Simulation summary

Fr2P3 [Fmmm, #69] / r²SCAN+rVV10 / average partial charge on francium by Bader partitioning 0.76 e / average partial charge on phosphorus by Bader partitioning -0.51 e
Sr2YMn2GaO7 [Ima2, #46] / r²SCAN+U / average partial charge on strontium by Bader partitioning 1.60 e / average partial charge on yttrium by Bader partitioning 2.19 e / average partial charge on manganese by Bader partitioning 1.43 e / average partial charge on gallium by Bader partitioning 1.86 e / average partial charge on oxygen by Bader partitioning -1.44 e
MnAl (manganese aluminum) [I41/amd, #141] / r2SCAN / average partial charge on manganese by Bader partitioning -0.55 e / average partial charge on aluminum by Bader partitioning 0.55 e
Cs4OBr2 [I4/mmm, #139] / r²SCAN+rVV10 / average partial charge on cesium by Bader partitioning 0.79 e / average partial charge on oxygen by Bader partitioning -1.48 e / average partial charge on bromine by Bader partitioning -0.85 e
La6Sb3As2Te [C2/m, #12] / r²SCAN+rVV10 / average partial charge on lanthanum by Bader partitioning 1.61 e / average partial charge on antimony by Bader partitioning -1.62 e / average partial charge on arsenic by Bader partitioning -1.74 e / average partial charge on tellurium by Bader partitioning -1.33 e
InGaSe3 [Cmc21, #36] / r²SCAN+rVV10 / average partial charge on indium by Bader partitioning 1.25 e / average partial charge on gallium by Bader partitioning 1.07 e / average partial charge on selenium by Bader partitioning -0.77 e
BaLaCrO4 [I4mm, #107] / r²SCAN+U / average partial charge on barium by Bader partitioning 1.52 e / average partial charge on lanthanum by Bader partitioning 2.10 e / average partial charge on chromium by Bader partitioning 1.83 e / average partial charge on oxygen by Bader partitioning -1.36 e
La4CTe2S [P2/m] / r²SCAN+rVV10 / average partial charge on lanthanum by Bader partitioning 1.56 e / average partial charge on carbon by Bader partitioning -2.11 e / average partial charge on tellurium by Bader partitioning -1.30 e / average partial charge on sulfur by Bader partitioning -1.53 e
MgTi2Pt4Zn [R-3m, #166] / r2SCAN / average partial charge on magnesium by Bader partitioning 1.62 e / average partial charge on titanium by Bader partitioning 1.64 e / average partial charge on platinum by Bader partitioning -1.36 e / average partial charge on zinc by Bader partitioning 0.54 e
La2IrAuGa [P21/m, #11] / r2SCAN / average partial charge on lanthanum by Bader partitioning 1.44 e / average partial charge on iridium by Bader partitioning -1.53 e / average partial charge on gold by Bader partitioning -1.42 e / average partial charge on gallium by Bader partitioning 0.07 e
Cs7TaO6 [Ibam, #72] / r²SCAN+rVV10 / average partial charge on cesium by Bader partitioning 0.78 e / average partial charge on tantalum by Bader partitioning 2.70 e / average partial charge on oxygen by Bader partitioning -1.36 e
C14H14MnN10 [P21/c, #14] / r²SCAN+rVV10 / average partial charge on manganese by Bader partitioning 1.56 e / average partial charge on carbon by Bader partitioning 0.24 e / average partial charge on nitrogen by Bader partitioning -0.60 e / average partial charge on hydrogen by Bader partitioning 0.07 e